{"compound": "wurtzite GaN", "system": "Si incorporated on the Ga sublattice neighboring a Ga vacancy (SiGa–VGa), charge 0, spin 1, about C1 symmetry, nucleus: Ga with 4 N at 1.93 to 1.95 Å, 3.89 Å from the atom with the most spin, mean of 2 alike", "method": "r2SCAN on HSE06 geometries", "remark": "the ground state is unsure", "nuclear quadrupole coupling constant (NQCC) of gallium-69 [MHz]": 11.3, "atomic spin population (Voronoi partitioning) [electrons]": -0.006}